With r2SCAN on HSE06 geometries, we obtain for a lithium interstitial defect paired with silver incorporated on the zinc sublattice (Li$_{\mathrm{i}}$–Ag$_{\mathrm{Zn}}$) in zinc(II) oxide (charge +1, spin 1/2, about Cs symmetry, nucleus: Zn with 4 O at 1.94 to 2.03 Å, 2.79 Å from the atom with the most spin) a quadrupole coupling constant of ⁶⁷Zn of 11.3 MHz and an integrated spin magnetization in the atom's Voronoi volume of 0.012 electrons.
Calculations on the phosphorus vacancy paired with zinc incorporated on the gallium sublattice (VP–ZnGa) in gallium(III) phosphide (charge +1, spin 1/2, about C3v symmetry, nucleus: Zn with 3 P at 2.30 Å, part of the defect, 4.32 Å from the atom with the most spin) with HSE06 (remark: this charge is never the stable one) yield a quadrupole coupling constant of ⁶⁷Zn of 59.7 MHz, an asymmetry parameter η of 0.00, an integrated spin magnetization in the atom's Voronoi volume of 0.051 electrons, a s contribution to the site's PAW-sphere spin magnetisation of 0.001 electrons and a spin-up minus spin-down p occupation in the atom's PAW sphere of 0.006 electrons.
With DD-PBE0 on HSE06 geometries, we obtain for zinc incorporated on the indium sublattice paired with magnesium incorporated on the indium sublattice (ZnIn–MgIn) in bixbyite indium(III) oxide (charge -1, spin 1/2, on the In site with 6 O at a mean 2.18 Å and the In site with 6 O at a mean 2.19 Å, about C1 symmetry, nucleus: Zn with 5 O at 2.01 to 2.24 Å, part of the defect, 2.67 Å from the atom with the most spin) (remark: this charge is never the stable one) a quadrupole coupling constant of ⁶⁷Zn of 17.3 MHz and an integrated spin magnetization in the atom's Voronoi volume of 0.002 electrons.
Calculations on zinc incorporated on the aluminum sublattice paired with silicon incorporated on the aluminum sublattice (ZnAl–SiAl) in aluminum nitride (charge +1, spin 1/2, about C1 symmetry, nucleus: Zn with 4 N at 1.95 to 2.22 Å, part of the defect, 2.22 Å from the atom with the most spin) with PBEsol on HSE06 geometries yield a quadrupole coupling constant of ⁶⁷Zn of 44.7 MHz and an integrated spin magnetization in the atom's Voronoi volume of 0.059 electrons.